First-principles data

r2SCAN on HSE06 geometries predicts that a technetium substitutional on aluminum (Tc_Al) in w-aluminium nitride (charge +2, spin 1, about C3v symmetry, nucleus: Tc with 4 N at 1.89 to 1.94 Å, part of the defect and with the most spin) (remark: not checked against measurements) has a quadrupole coupling constant C_Q of ⁹⁹Tc of -2.16 MHz. r2SCAN on HSE06 geometries predicts that Tc on Mg's site in MgO in Fm-3m (charge +2, spin 3/2, about Oh symmetry, nucleus: Tc with 6 O at 2.02 Å, part of the defect and with the most spin) (remark: not checked against measurements) has a quadrupole coupling constant C_Q of ⁹⁹Tc of 0.00 MHz.